Computed values

Within HSE03, Hf3Si2 [No. 127] is found to have an average DOS within approximately ±0.2 eV of the Fermi level of 0.534 states/eV per atom. ordered W1.5Mo1.5Rh [No. 115] was studied in DFT (PBEsol) (remark: doubtful), where its average DOS within approximately ±0.2 eV of the Fermi level equals 1.062 states/eV per atom. Within r²SCAN+SOC, YRhAuIn [Pmmm] is found to have an average DOS within approximately ±0.2 eV of the Fermi level of 0.452 states/eV per atom and a Fermi velocity averaged over the Fermi surface of 6.161 10⁵ m/s. Within DFT-LDA, CdZrZn2 [P4/mmm] (on the lattice of MgZrZn2) is found to have an average DOS within approximately ±0.2 eV of the Fermi level of 0.438 states/eV per atom and a Fermi velocity averaged over the Fermi surface of 6.057 10⁵ m/s. Al2P [No. 164] was studied in WC, where its average DOS within approximately ±0.2 eV of the Fermi level equals 0.390 states/eV per atom. Si3CSn2 [No. 44] (biaxially strained by -0.75% in the (100) plane) was studied in HSE03, where its average DOS within approximately ±0.2 eV of the Fermi level equals 0.073 states/eV per atom, its strain energy Es equals 1.303 meV atom⁻¹ and its half-trace of the in-plane stress tensor (compression negative) equals -1.465 GPa. AgVZr [No. 129] (pressurized to 5 GPa) was studied in r²SCAN-L, where its average DOS within approximately ±0.2 eV of the Fermi level equals 0.824 states/eV per atom. CuAu2Mg3 [No. 65] (constrained to the Mg3Ir2Cu lattice) was studied in HSE06 hybrid DFT, where its average DOS within approximately ±0.2 eV of the Fermi level equals 0.229 states/eV per atom. MoW4C4 [No. 87] was studied in DFT (PBEsol), where its average DOS within approximately ±0.2 eV of the Fermi level equals 0.527 states/eV per atom, its GH equals 173.8 GPa, its polycrystalline Young's modulus (Hill) equals 440.0 GPa, its elastic modulus C11 equals 660.4 GPa, its elastic modulus C12 equals 245.5 GPa and its elastic modulus C13 equals 88.00 GPa. Within mBEEF, ZrTe2S [No. 11] (constrained to the TiTe2S lattice) is found to have an average DOS within approximately ±0.2 eV of the Fermi level of 0.196 states/eV per atom. Within r²SCAN+SOC, Zn2La2Ba [No. 65] (constrained to the BaCa2Zn2 lattice) is found to have an average DOS within approximately ±0.2 eV of the Fermi level of 1.533 states/eV per atom. CdSiN2 [R-3m] was studied in r²SCAN+rVV10, where its average DOS within approximately ±0.2 eV of the Fermi level equals 0.168 states/eV per atom and its Fermi velocity averaged over the Fermi surface equals 2.257 10⁵ m/s.